Calculated properties

Formula  Symmetry  Case  Method  Density of states within about 0.4 eV of the Fermi level [states/eV per atom]
NiV  #129  Co incorporated on the Ni sublattice (Co_Ni), 1 in every 16 substituted  PBEsol  0.931